First-principles data

Pd in place of one Si atom 0.4 Å below the Si-terminated TaSi2(10-12) surface by rev-vdW-DF2 => height h of Pd above the top atoms of the bare surface -0.17 Å, Pd displacement from the ideal lattice site 0.22 Å, distance between Pd and the closest Si atom 2.56 Å, distance between Pd and the closest Ta atom 2.73 Å, Bader charge on Pd -0.58 e, maximal displacement magnitude among host atoms 0.13 Å